Calculated properties

Crystal	Symmetry	System	Functional	Remark	Result
H-passivated Si(100)-2×1 surface made up of H–Si–Si–H dimers	-	band of the Si-H stretch of SiH bonded to three Si (4 modes per cell) at the reacting site after the step Si-H* + Ru(EtCp)(dmpd) → Si-Ru(EtCp)* + Hdmpd (dmpd = 2,4-dimethylpentadienyl), 1.2 nm² supercell	GGA-PBEsol	the product may have lower forms	harmonic wavenumber (intensity-weighted mean) 2069 cm-1
pristine cobalt (0001) substrate	-	Cl atom (bonded to 3 Co of the surface; one of 3 alike) of reacted InCl3 (split into In (on Co) and 3 × Cl (on Co)), surface coverage 1.19 nm⁻²	r²SCAN ΔSCF on r²SCAN+rVV10 geometries	not checked against measurements; other products may be lower	core-level Cl 2p3/2 binding-energy shift (relative to Cl bonded to In in gaseous InCl3, after adding the adsorbate-free surface's work function) -2.19 eV; initial-state part of the Cl 2p3/2 shift (relative to Cl bonded to In in gaseous InCl3, after adding the adsorbate-free surface's work function) 0.71 eV; final-state (screening) part of the Cl 2p3/2 shift (relative to Cl bonded to In in gaseous InCl3, after adding the adsorbate-free surface's work function) -2.90 eV
V adatom on free-standing O-doped 1H-MoSe2 monolayer (one upper-face Se replaced by O)	-	-	HSE06+rVV10 on r²SCAN+rVV10 geometries	not checked against measurements; assumes that the spin changes freely; a lower state that displaces an atom of the sheet isn't counted	barrier to pass through the sheet from its deepest site 2.52 eV
[Ce(C4H5O6)(H2O)6]³⁺(aq)	-	dodecahedral, singlet, ligand bound by 1 alcohol O and 1 carboxyl O, protonated at alcohol O and carboxyl O ×2; ligand, in any protonation state: L-tartrate	B3LYP-D4/C-PCM with 12 explicit outer waters	-	mean bond length from Ce to the ligand's alcohol O 2.082 Å; mean bond length from Ce to the ligand's carboxyl O 2.590 Å; mean bond length from Ce to water 2.461 Å; number of hydrogen bonds donated to the outer waters 13; number of hydrogen bonds accepted from the outer waters 4
gallium monophosphide (GaP)	-	Mg–Mg defect pair (Mg_Ga–Mg_Ga), charge -1, spin 1/2, about C2v symmetry, nucleus: P with 4 Ga at 2.36 to 2.37 Å, 7.71 Å from the atom with the most spin, mean of 2 alike	HSE	probably depends on the cell's size	net spin on the atom (in its Voronoi cell) 0.024 electrons; net s spin on the atom (in its PAW sphere) 0.001 electrons; net p spin on the atom (in its PAW sphere) 0.016 electrons
gallium mononitride (GaN)	-	Si–vacancy defect pair (Si_Ga–V_Ga), global-minimum configuration found for each charge state	HSE	not checked against measurements	change in formation energy at a hydrostatic volume change of -1.5% (charge -2, Fermi level at the valence band top) -48 meV; change in formation energy at a hydrostatic volume change of +1.5% (charge -2, Fermi level at the valence band top) 28 meV; change in formation energy at -2% biaxial strain in the (001) plane (charge -2, Fermi level at the valence band top) -209 meV; change in formation energy at +2% biaxial strain in the (001) plane (charge -2, Fermi level at the valence band top) -231 meV; change in formation energy at -1% strain under uniaxial stress along [100] in the most favourable orientation (charge -2, Fermi level at the valence band top) -116 meV; change in formation energy at +1% strain under uniaxial stress along [100] in the most favourable orientation (charge -2, Fermi level at the valence band top) -83 meV
fluorinated monoclinic HfO2(-111) surface (18.3 F/nm²)	-	surface F atom (bonded to 3 Hf; 3.6 Å below the adsorbate-free surface's top heavy atom; one of 2 alike) beside intact adsorbed AlMe3, surface coverage 0.76 nm⁻²	r²SCAN+rVV10	the surface is metastable, as it has a lower form; partly dissociated, with a bond stretched by over 18%; at best metastable, as a reacted form is lower; a bond of the surface opens	shortest bond length F-Hf 2.15 Å; longest bond length F-Hf 2.51 Å
ZnEt2 adsorbed on β-Si3N4(0001) with 6.0 Cl and 6.0 NH per nm²	-	coverage 0.67 per nm², reacted: split into ZnC2H5Cl (with Cl from the surface, unbound) and C2H5 (on Si), 1 Zn-C bond opened	RPBE-D3//r²SCAN+rVV10	not checked against measurements; other products may be lower	reactive adsorption energy from the gas (negative if exothermic) -1.02 eV
rhodium monosilicide (RhSi)	Pnma, No. 62	diffusion of interstitial W, short axis b, intermediate axis a, long axis c	PBEsol on r²SCAN geometries	not checked against measurements	migration barrier (along [010]) 1.00 eV; migration barrier (within the (100) plane) 1.44 eV; migration barrier (in all three dimensions) 1.55 eV; solution energy at the highest saddle (against bulk W) 5.73 eV; energy of the true interstitial above the lowest form, where it takes a host atom's site 0.69 eV; migration barrier as a true interstitial, never resting on a host atom's site 0.32 eV
zinc-blende cadmium monosulfide	-	Ar at an interstitial site	r²SCAN	-	Bader charge of the Ar atom (defect charge 0) -0.07 e
gas-phase reaction of ZrF4 with HN(CH3)2 to form Zr(N(CH3)2)F3 by proton transfer and HF elimination	-	-	ωB97X-D3(BJ)	-	Zr-N distance (new bond in the first product) 2.00 Å; Zr-N Mayer bond order (new bond in the first product) 0.99; Hirshfeld charge on the Zr in the first product 0.91 e; H-F distance (new bond in the second product) 0.93 Å; H-F Mayer bond order (new bond in the second product) 0.97
Na2Si2O5 in the amorphous state	-	reaction Na-O + NH3 → Na-NH2 + H-O of one molecule with one Na-O bond, typical Na–O bond of 2.24 Å, with 5 O around the attacked Na and 1 Si plus 3 Na on the leaving O, at angles of 86°, 116° and 120° to the bond, reactant complex	r²SCAN+rVV10	a learned potential made the glass; other bonds change too	Bader charge of the attacked Na 0.87 e; Bader charge of the leaving O -1.60 e; Bader charge of the molecule's N -1.36 e; Bader charge of the transferred H 0.45 e